First-principles data

## (001) monoclinic ordered Hf0.5Zr0.5O2 surface (P21, no. 4), film 5.2 angstroms in thickness
WC results
electron affinity: 0.96 eV